Computed values

* ordered ZnSn₀.₅Si₀.₅As₂ (I4̄2m): PET-OMat-S (machine-learned potential) heat of formation -0.18 eV atom⁻¹
* InSbSe (Pm): GAM (remark: doubtful: it includes the strain energy of another functional's geometry) heat of formation -0.23 eV atom⁻¹
* Fe5Co (P-3m1): MACE-MPA-0 (machine-learned potential) heat of formation -0.02 eV atom⁻¹
* BaCaCdAs₂ (Cmc2₁): DFT (PBEsol) heat of formation -1.00 eV atom⁻¹
* Ta3WAl12 (Immm): vdW-DF3-opt1 (remark: doubtful: it includes the strain energy of another functional's geometry) heat of formation -0.25 eV atom⁻¹
* Ba8AuN2 (C2/m): r2SCAN+SOC (remark: doubtful: it includes the strain energy of another functional's geometry) heat of formation -0.45 eV atom⁻¹
* ordered TaSe₀.₂₅S₁.₇₅ (R3m): SCAN+rVV10 heat of formation -1.12 eV atom⁻¹
* Sc₃CuO₆ (P1̄): hybrid DFT (HSE06) heat of formation -2.90 eV atom⁻¹
* La3CeCo2Ni2N2 (Fmmm): DFT (PBEsol) heat of formation -0.58 eV atom⁻¹
* ScInZnN (Cmcm): DFT (r2SCAN) heat of formation -0.72 eV atom⁻¹
* Y2Sc2GeBiTe2 (P2/m): DFT (LDA) (remark: doubtful: it includes the strain energy of another functional's geometry) heat of formation -1.09 eV atom⁻¹
* BaHfSe3 (Cmcm): MACE-MPA-0 (machine-learned potential) heat of formation -1.57 eV atom⁻¹
* Nb₄AlGeC₂ (P6̄m2): r2SCAN+D3(BJ)-ATM heat of formation -0.62 eV atom⁻¹
* InGa₆P₄Sb₃ (Cm): DFT (PBEsol) heat of formation -0.20 eV atom⁻¹
* ordered Ta₀.₅Nb₀.₅P (Pc): DFT (r2SCAN) heat of formation -1.07 eV atom⁻¹
* Co3Ru3Ni2Cu6 (Amm2): SevenNet-0 (machine-learned potential) (remark: doubtful: it relaxed to a cell whose proportions differ from the given one's by over 8%) heat of formation 0.16 eV atom⁻¹
* Ca3Ag2Zn (Cmmm): DFT (PBEsol) heat of formation -0.25 eV atom⁻¹
* Fe₄Pt₅ (I4/mmm): DFT (PBEsol) heat of formation -0.13 eV atom⁻¹
* VSnSe4 (C2/m): rVV10 heat of formation -0.43 eV atom⁻¹
* AgAu3In4Sn4 (P-43m): DFT (r2SCAN) heat of formation -0.14 eV atom⁻¹
* HfTi₂Te₂Se₄ (C2/c): r2SCAN+D3(BJ) heat of formation -1.20 eV atom⁻¹
* Ti₈Al₂CN₅ (P3̄m1): OFR2 (remark: doubtful: it includes the strain energy of another functional's geometry) heat of formation -1.55 eV atom⁻¹
* ordered Cd₀.₇₅Hg₀.₂₅Se₀.₂₅Te₀.₇₅ (Cm): r2SCAN+rVV10 heat of formation -0.45 eV atom⁻¹
* BaCaPt (P4/nmm): BEEF-vdW (remark: doubtful: it includes the strain energy of another functional's geometry) heat of formation -0.71 eV atom⁻¹
* ordered Mo₀.₅W₀.₅Pt₂ (Pmmn): DFT (PBEsol) heat of formation -0.39 eV atom⁻¹
* TiSn₄S₉Se (Cm): r2SCAN+rVV10 heat of formation -0.74 eV atom⁻¹
* MgMn2Zn3Se6 (P-62m): BLYP (remark: doubtful: it includes the strain energy of another functional's geometry) heat of formation -0.69 eV atom⁻¹
* TiHf₅Zr₃ (P6̄2m): PET-OMAD-S (machine-learned potential) heat of formation 0.03 eV atom⁻¹
* Mg₆SeSTe₄ (Cm): rMS-RPBEl heat of formation -1.05 eV atom⁻¹
* Mg4Nb4FeRu3Ni4 (P-43m): BEEF-vdW heat of formation -0.15 eV atom⁻¹
* GaAl₂P₂As (I4̄m2): DFT (r2SCAN) heat of formation -0.63 eV atom⁻¹
* La₂Fe₂Al₂C (C2/m): r2SCAN+rVV10 heat of formation -0.18 eV atom⁻¹